DFT results

r2SCAN+rVV10 predicts that the etch step (*Si)2(*SiH)SiH + HF(g) → (*Si)2(*SiH)SiF + H2(g) (HF replacing H) on Si(100)-(2×1):H with one H on each dimer atom (surface unit cell of 1.18 nm²) has a ZPE(TS) − ZPE(adsorbed state) of -0.09 eV, a change in zero-point energy from the separated reactants to the transition state of -0.04 eV, a ΔZPE_ads (before reaction) of 0.05 eV and a ZPE correction to the reaction energy (separated reactants → separated products) of -0.12 eV.

r2SCAN+rVV10 predicts that the etch step (*O)HfF3 + HF(g) → *OH + HfF4(g) (HF breaking the last Hf-O back bond; once the site has reacted with 2 HF; Hf in place of the reacting Si atom; the site also has a dative bond to *OH) on α-cristobalite SiO2(101) slab terminated by 4.9 single Si–OH groups per nm² of surface (1.63 nm² supercell) (remark: the reference surface relaxed to a lower form) has a ΔE_ZPE, adsorbed reactant to TS of 0.04 eV, a vibrational zero-point correction to the saddle-point energy relative to the infinitely separated reactants of 0.12 eV, a zero-point vibrational energy (ZPVE) correction to the pre-reaction adsorption energy of 0.08 eV and a ZPE correction to the reaction energy (separated reactants → separated products) of 0.06 eV.